{"compound": "ordered Hf₀.₂₅Zr₀.₇₅O₂", "space_group": "I4̄2m, tetragonal", "method": "r2SCAN+rVV10", "E_form [eV per atom]": -3.8}
{"compound": "iron(III) selenide", "space_group": "R3̄c, rhombohedral", "method": "rSCAN", "near-Fermi-level density of states (DOS, window half-width ≈ 0.2 eV) [states/eV per atom]": 0.525}